Simulation summary

an extra Sn atom in amorphous SiOCN with 11% H, charge 0, mean over cells' lowest sites by DFT (r2SCAN) (remark: this method missed its lab check; the glass is a bond-switching model) → minimum interatomic distance to Sn 1.93 Å
Sn atom dissolved interstitially in amorphous ZrO2, charge +3, mean over cells' lowest sites by DFT (r2SCAN) (remark: this method missed its lab check; a learned potential made the glass) → minimum interatomic distance to Sn 2.06 Å
SiC (silicon carbide) (F-43m), Sn_Si at the Si core of the 90° Shockley partial dislocation, Burgers vector 1/6⟨112⟩, line along ⟨110⟩, glide plane (111), core structure: glide set, with the double-period reconstruction, one defect per 12.3 Å of line by DFT (r2SCAN) → d_min(Sn–X) in bulk, X = any neighboring atom, charge state 0 2.09 Å, Löwdin partial charge of Sn in the bulk for the 0 charge state 1.09 e, ΔV_rel (bulk, q = 0) 9.6 Å^3